Calculated properties

| Formula | Space group | Method | Band gap E_g including spin-orbit coupling (r2SCAN) [eV] |
|---|---|---|---|
| K2Al2Si3O10 | Fdd2 | r2SCAN with spin–orbit coupling | 5.47 |
| tetragonal K₂TiI₂Cl₄ | No. 139 | r2SCAN with spin–orbit coupling | 1.47 |
| monoclinic CaLuAl₃O₇ | No. 4 | r2SCAN with spin–orbit coupling | 4.75 |
| orthorhombic AgScSnSe₃ | No. 62 | r2SCAN with spin–orbit coupling | 1.00 |